{"formula": "Mn2Co5Pt", "sg": "P4mm", "case": "+1% biaxial strain in the (110) plane", "xc": "DFT (PBEsol)", "perpendicular strain ε_⊥ along the (110) normal [%]": -0.864}
{"formula": "Pb4SnS3Se2", "sg": "I4/mmm", "case": "+3.6% biaxial strain in the (110) plane", "xc": "r2SCAN meta-GGA", "perpendicular strain ε_⊥ along the (110) normal [%]": -0.678}
{"formula": "Tl2CuCl2Br2", "sg": "I4/mmm", "case": "+2% biaxial strain in the (110) plane", "xc": "r2SCAN meta-GGA", "perpendicular strain ε_⊥ along the (110) normal [%]": -0.899}
{"formula": "tetragonal Bi₂Cr₂Ra", "sg": "I4/mmm", "case": "+1% biaxial strain in the (110) plane", "xc": "DFT (PBEsol)", "perpendicular strain ε_⊥ along the (110) normal [%]": -0.982}